Computed values

[DFT-r2SCAN] an extra P atom in amorphous Ru72B28, relaxed from the largest voids, mean over sites (remark: this method missed its lab check; a learned potential made the glass; some hops end in hardly any well; single hops understate the barrier to diffusion): E_m of the easiest single hop = 1.47 eV
[DFT-HSE06] rhombohedral lanthanum aluminum oxide, vanadium-for-Al substitution, spin state with total moment 0 μB for defect charge +2 and 1 μB for defect charge +1 (remark: such values missed their lab check): free-to-bound emission linewidth at 0 K (hole capture in charge state +1) = 0.53 eV
[DFT-HSE06] alpha-Al2O3 in R-3c, Hf on Al's site next to a vacancy of Al, charge +1, spin 3/2, about C1 symmetry, nucleus: O with 3 Al at 1.84 to 2.00 Å, 3.06 Å from the atom with the most spin (remark: the ground state is unsure): ¹⁷O HFC principal value A_ii (lowest in magnitude) = 22.1 MHz, principal component of A(¹⁷O) with the second-largest magnitude = 22.2 MHz, ¹⁷O HFC principal value A_ii (greatest in magnitude) = -93.8 MHz, A_iso^core(¹⁷O) = 32.4 MHz
[rev-vdW-DF2//r²SCAN+rVV10] five-coordinate site of α-AlF3(01-12), reaction Al* + 3 F* + 2 N2H4(g) → Al vacancy + AlF3(N2H4)2(g) at a top Al atom (originally bonded to 5 F), 1.92 nm^2 surface supercell (remark: not checked against measurements): overall reaction energy per removed atom = 2.07 eV
[HSE06 ΔSCF on r²SCAN+rVV10 geometries] non-crystalline InGaZnO4 carrying 6.9 OH per nm² of surface, N atom (in C4H13N2OTi; bonded to 2 C and Ti) of the adsorbed product of the step O-Ti(NMe2)3* + H2O → O-Ti(NMe2)2(OH)* + HNMe2 (earlier: Ti(NMe2)4 binds at O-H and loses NMe2 as HNMe2), surface concentration Γ = 0.86 nm⁻² (remark: not checked against measurements; one small patch, and a learned potential made the glass; the surface is metastable, as it has a lower form; the product may have lower forms): N 1s XPS chemical shift vs. N bonded to 2 C and Ti in gas-phase Ti[N(CH3)2]4 = -0.11 eV
[ωB97M-V//ωB97X-D3(BJ)] gas-phase dissociation Ge(MeCp)2⁻ (rearranged) → Ge(MeCp)⁻ (rearranged) + MeCp (remark: not checked against measurements): 0 K dissociation energy = 2.34 eV
[rev-vdW-DF2] solid Zn(C13H22N)(Et) (C13H22N has SMILES Cc1c(C)c(CCN(C)C)[c-](C)c1C), molecular crystal, SG P21/c, 8 f.u./primitive cell (remark: this method missed its lab check on differences between like compounds; the molecule's bonding changes as it leaves the crystal; this functional's sublimation energies depend on the pseudopotentials): static sublimation energy without vibrational contributions = 117.4 kJ mol⁻¹, molar enthalpy of sublimation at T = 298 K, taken as the electronic sublimation energy minus 2RT = 112.4 kJ mol⁻¹, static sublimation energy without molecular relaxation = 124.8 kJ mol⁻¹, conformational energy change from the in-crystal to the relaxed gas-phase geometry = -7.4 kJ mol⁻¹
[r²SCAN on HSE06 geometries] monoclinic ZrO2 in P21/c, Mn on Zr's site, charge +2, spin 1/2, about C1 symmetry (remark: the ground state is unsure; may be spin-contaminated): total spin population on the Mn atoms = 2.85 electrons, total spin population on the O atoms = -1.95 electrons, total spin population on the Zr atoms = 0.09 electrons
[binary-encounter-Bethe (BEB) theory on Hartree-Fock orbitals with an ωB97M-V threshold] gaseous Y(NH2)(OiPr)2, name: amidodiisopropoxoyttrium (remark: not checked against measurements): k_ion (Maxwellian electrons, k_BT = 2 eV) = 5.4e-16 m³/s, k_ion (Maxwellian electrons, k_BT = 3 eV) = 4.4e-15 m³/s, k_ion (Maxwellian electrons, k_BT = 5 eV) = 3e-14 m³/s, k_ion (Maxwellian electrons, k_BT = 10 eV) = 1.6e-13 m³/s
[TASK] Ga on Si's site near the interface of SiO2 on the polar faces of Al0.25Ga0.75N, 5.8 Å into the amorphous SiO2 from interface 2, the N face, (000-1), of Al0.25Ga0.75N against SiO2, at a site bonded to 4 O (remark: one site in one model; one charge is only metastable; includes a wider rearrangement of the stack; involves a charge at which the stack's own anions bond to each other; not converged with the cell's size; the same calculation in HSE06 missed its lab check): +2/+1 CTL relative to the Al0.25Ga0.75N VBM = -0.20 eV, +2/0 CTL relative to the Al0.25Ga0.75N VBM = -0.11 eV
[rev-vdW-DF2] SiHCl2 adsorbed on Si-terminated tetragonal WSi2(112) precovered with 9.6 CO per nm², 1.24 nm² cell (remark: the surface itself rearranges; the layer rearranges into a lower form than its reference; the layer has a lower arrangement that the search missed; the search may have missed a lower arrangement of the layer; may include a further rebuilding of the surface; the layer is metastable): shortest bond from adsorbate Si to surface Si = 2.37 Å, length of the longest Cl-Si bond within the adsorbed species = 2.08 Å, Si–H bond length in the adsorbate = 1.48 Å
[DFT-r2SCAN] F occupying the oxygen site in amorphous 1:1:2 In-Ga-Zn oxide (remark: a learned potential made the glass; not checked against measurements): standard deviation over sites of the Fermi level, counted upwards from the conduction band minimum, at which the ion takes two electrons and parts into a neutral O vacancy and a distant ion (charge +1) = 0.19 eV
[DD-r²SCAN] beta-gallia, Hf(Ga)–Mg(Ga) complex, lowest-energy structure taken separately for each charge (remark: the supercell may bias an open shell's anisotropy; not checked against measurements): lowest diagonal component of the elastic dipole tensor in its principal axes, for charge state +1 and a Fermi level at the valence band edge (positive if it swells the crystal) = 12.6 eV, intermediate principal value of the force dipole tensor (elastic dipole, positive for dilation of the crystal) in the +1 charge state, E_F at the valence band top = 15.1 eV, most positive principal value of the elastic dipole tensor for charge state +1, Fermi level pinned at the VBM (positive for an expansive defect) = 17.2 eV
[r²SCAN with HSE06 band edges] ordered ZnSe0.25S0.75 in P-43m, Mn(i), chemically ordered alloy (remark: a lower state may be missing; such peaks were too low in GaN): peak emission energy E_em for hole capture at charge +1 (if radiative) = 1.05 eV
[DFT-r2SCAN] low quartz (silicon dioxide), Hf(Si)–S(O) complex, net charge 0 e (remark: such values missed their lab check): initial-state O 1s ΔBE referenced to the defect-free host (1 atom, distance to defect center 3.9 Å, algebraic minimum over 2 nonequivalent sites at that distance) = -0.14 eV, O 1s BE(defective) − BE(pristine), initial state only, single atom, higher-valued of 2 kinds of site at 3.9 Å from the defect centre = -0.06 eV, initial-state shift in O 1s core-electron binding energy (ΔCEBE) from its perfect-crystal value, for a single atom 4.2 Å from the defect center = 0.38 eV, initial-state shift in Si 2p core-electron binding energy (ΔCEBE) from its perfect-crystal value, for a single atom 5.0 Å from the defect center = 0.21 eV
[DD-r²SCAN] zinc blende indium(III) phosphide in F-43m, Sn(In), lowest-energy structure taken separately for each charge: principal value of the isotropic elastic dipole tensor, P, for q = +1 and E_F = E_VBM (positive = expansive) = 0.7 eV
[r²SCAN+rVV10] ZnO(10-10)-supported Co_5 (clean surface, wurtzite phase) (remark: this method missed its lab check; reactions weren't searched for, so a lower one may exist): relative energy of the surface-bond-cleaving geometry versus the lowest-lying intact geometry = -0.47 eV
[DFT-r2SCAN] unsaturated bond on a Si atom bonded to three other Si atoms, close to the interface of SiO2 on Si(001), model 3, 0.8 Å into the Si from interface 2, total charge 0, reaction: Si• + NH3 → Si-NH2 + H (remark: one path at one site in one model; the bonds that change differ from those named; the released atom ends up bonded, not free; the products have a lower arrangement; only H's modes are counted; not checked against measurements): forward-barrier shift from zero-point motion with hydrogen = -0.244 eV, ZPE correction to the forward barrier (D) = -0.173 eV, ZPVE correction to the reverse reaction barrier with H = -0.084 eV, zero-point energy correction to the reverse barrier for deuterium = -0.059 eV, change in reaction energy due to zero-point energy, for hydrogen = -0.160 eV, ZPE correction to ΔE_rxn with D in place of H = -0.113 eV
[HSE06 on r²SCAN geometries] non-crystalline In-Ga oxide of metal composition In:Ga = 3:1, O atom (bonded to 2 In and 2 Ga; to 1 In and 2 Ga without the defect; 2.97 Å from the defect) at an O vacancy (charge 0; the missing O was bonded to 3 In and 1 Ga; nearest metals Ga at 1.6 Å, In at 2.0 Å, In at 2.3 Å, In at 2.7 Å and Ga at 3.4 Å) (remark: such values missed their lab check; a learned potential made the glass; it may ionize in a larger cell): ¹⁷O quadrupole coupling constant (C_Q) = 4.77 MHz
[DFT-HSE06] c-silicon, Au(Si)–Mn(i) complex, charge -1, spin 5/2, about C3v symmetry, nucleus: Si with 3 Si at 2.33 to 2.39 Å, 1 Au at 2.43 Å and 1 Mn at 2.76 Å, 2.76 Å from the atom with the most spin, mean of 3 alike (remark: sensitive to the k-mesh; rough, as it's sensitive to the k-mesh; the isotropic part lacks core polarization): ²⁹Si principal hyperfine coupling constant (smallest in magnitude) = -4.79 MHz, intermediate-magnitude principal value of the ²⁹Si hyperfine tensor = -5.33 MHz, ²⁹Si A-tensor eigenvalue of greatest magnitude = -8.79 MHz
[DFT-r2SCAN] S substituting for Si at the coincidence interface of Si-terminated NiSi2(111) with O-terminated α-quartz SiO2(0001), one solute atom per 0.88 nm², matched at 7:4 surface cells, rotated by 19.1°, SiO2 strained by 2.4% and 2.4% (remark: this method missed its lab check; an idealized interface, with no sites tried inside the SiO2; the partner has distorted; the conductor would break within itself first; the bare oxygen-rich face may have a lower form): change in ideal work of separation per segregant atom, Rice-Wang thermodynamic model, segregant on the NiSi2 fracture surface (negative if embrittling) = -1.35 eV, solute effect on work of separation, ΔW_sep per unit area, solute on the NiSi2 cleavage surface = -0.25 J/m2
[DFT-r2SCAN] Ge dangling bond back-bonded to three O atoms near the GeO2/Ge(111) interface, a-GeO2 side of interface 2, d = 5.9 Å (remark: one site in one model; its depth differs with its charge; the same calculation in HSE06 missed its lab check): (+1/0) charge transition level above the Ge VBM = 0.13 eV
[DFT-r2SCAN] F-43m BP with [Ge_B] = 2.7×10²¹ cm⁻³ (6.25% of B sites), periodically doped with neutral impurities, r2SCAN cell parameters from before doping (remark: not checked against measurements): ⟨Δa/a⟩ expected on full cell relaxation = 1.218 %, fractional lattice constant change divided by dopant number density = 4.55 Å³, calculated shift in band-gap energy when only the dopants' lattice strain is included = 0.050 eV
[harmonic transition-state theory on r²SCAN+rVV10//rev-vdW-DF2] reaction HfH(NH2)(Cp)* → HfH(Cp)* + NH2* on Hf/N-terminated HfN(100) (remark: the same calculation in rev-vdW-DF2 missed its lab check on barriers): base-10 logarithm of the forward reaction rate constant in s⁻¹ at 200 °C = -0.8, base-10 logarithm of the forward reaction rate constant in s⁻¹ at 300 °C = 1.6, base-10 logarithm of the forward reaction rate constant in s⁻¹ at 400 °C = 3.2, log10 k_b (s⁻¹ per site, unit coverages) at 300 °C = 9.6
[r²SCAN+rVV10] short-circuited TiN(111)/ZrO2(001)/TiN(111) capacitor with a polar Pca2_1 film and Ti-terminated electrodes, 8 cation planes thick, rock-salt TiN strained to fit the film, abrupt single-domain model, polarization counted from cubic fluorite, with 1 O added for each outermost cation at its top interface, polarized toward the top interface, at the interface that the polarization points toward (remark: not checked against measurements; the film reconstructed here): d(outermost film cations–first electrode plane) = 2.84 Å, interface-plane rumpling on the electrode side = 0.11 Å, areal charge density σ of the nearer electrode half from Bader analysis = 10.04 e/nm², average Bader charge of the film's outermost O atoms = -1.38 e, maximum vertical offset Δz of the film's O from its outermost cations (positive toward the electrode) = 1.75 Å
[TASK on r²SCAN geometries] ZnSe (F-43m) with Li on 1.56% of the Zn sites (3.4×10²⁰ cm⁻³), periodic array of neutral dopants, at the undoped r2SCAN lattice, no spin-orbit coupling (remark: not checked against measurements): carrier group velocity at the Fermi surface divided by that of the pristine host band, corrected for the array's zone folding = 0.96, unfolded spectral weight at the Fermi level = 95 %, Li character of the band at the Fermi surface = 0.3 %, contribution of the replaced host atom to the band at the Fermi surface before doping = 0.4 %
[LAK with a full core hole on r²SCAN geometries] non-crystalline Ga-Zn oxide of metal composition Ga:Zn = 1:5, random O atom, no defects introduced (remark: such values missed their lab check; a learned potential made the glass): site-averaged oxygen K-edge X-ray absorption onset for the 22 atoms bound to 1 gallium and 3 zinc (taken at 0.25 Mb after 1 eV broadening and calibration to the experimental peak of ZnO) = 532.33 eV, mean O K-edge absorption onset over the 24 sites bonded to 4 Zn (cross-section threshold 0.25 Mb, 1 eV broadening, calibrated to the measured ZnO peak) = 531.98 eV, site-averaged O K-edge XANES centroid (56 sites, range 528–548 eV, broadening 1 eV, aligned to the experimental ZnO peak) = 538.55 eV, centre of gravity of the oxygen K-edge X-ray absorption from 528 to 548 eV, with 1 eV broadening and the energy scale set by the measured ZnO peak, smallest of 56 site values = 538.16 eV, normalized first moment of the O K-edge XAS over 528–548 eV (1 eV broadening, energy axis aligned to the experimental ZnO peak, highest of 56 sites) = 539.10 eV, 1-sigma spread of the intensity-weighted mean energy of the O K-edge absorption over 56 sites = 0.22 eV
[BEEF-vdW on rescaled rev-vdW-DF2 geometries] single Sn-for-Ru substitution in the terminating Al/Ru plane of RuAl(110) (remark: the same calculation in rev-vdW-DF2 missed its lab check on pure metals): energy to substitute tin for ruthenium, with solid α-tin and solid ruthenium as reservoirs = -0.85 eV, impurity segregation energy, E(this site) − E(same site type 4.2 Å deep) = -2.33 eV
[ωB97M-V//ωB97X-D3(BJ)] gaseous Ti(OMe)4(NHMe2), name: (dimethylamine)tetramethoxotitanium: Ti 3d component of the MO hosting the attached electron after geometry relaxation of the anion = 85 %, O 2p component of the MO hosting the attached electron after geometry relaxation of the anion = 6 %, excess-electron orbital weight outside the occupied free-atom shells (relaxed anion) = 5 %, r_rms of the extra electron's orbital in the relaxed anion = 1.2 Å
[DFT-HSE06] wurtzite aluminum nitride, Be(Al)–Si(Al) complex, charge +1, spin 1/2, about Cs symmetry, nucleus: Si with 4 N at 1.77 to 1.78 Å, part of the defect, 4.97 Å from the atom with the most spin (remark: the isotropic part lacks core polarization): isotropic hyperfine constant a(²⁹Si) = -0.55 MHz, anisotropic HF interaction constant b for ²⁹Si (defined by A∥ = a + 2b) = -0.35 MHz
[CCSD(T)//ωB97X-D3(BJ)] gas-phase dissociative electron attachment e⁻ + MgCl(NHtBu) → MgCl + NHtBu⁻ (remark: not checked against measurements): E_th (thermochemical, 0 K) = 2.58 eV
[DFT-PBEsol] diffusion of the Al vacancy along the coincidence interface of RuAl(110) with N-terminated TiN(111), 13:21 supercell match, relative rotation 11.3°, with the strain (1.7% and -1.2%) applied to TiN (remark: the same calculation in r2SCAN missed its lab check; an idealized interface; not relaxed in its magnetic state): ΔE_m ([001]) = 2.83 eV, ΔE_m ([1-10]) = 2.83 eV, lowest-direction migration energy relative to bulk = 0.15 eV, migration barrier in the easiest direction minus the bulk's, plus the segregation energy = -1.61 eV